formula, system, method, remark, ¹⁴N isotropic hyperfine coupling constant [MHz], axial part b of the ¹⁴N hyperfine interaction (A∥ = a_iso + 2b) [MHz], ¹⁴N nuclear quadrupole coupling constant [MHz], net unpaired spin inside the atomic Voronoi polyhedron [electrons]
β-Si3N4, "Si-H pair (Si_N–H_i), charge +1, spin 1/2, on the N site with 3 Si at a mean 1.74 Å, about Cs symmetry, nucleus: N with 3 Si at 1.75 to 1.77 Å, 2.57 Å from the atom with the most spin, mean of 2 alike", PBEsol on HSE06 geometries, this charge is never the stable one, 22.8, 6.03, -1.68, 0.121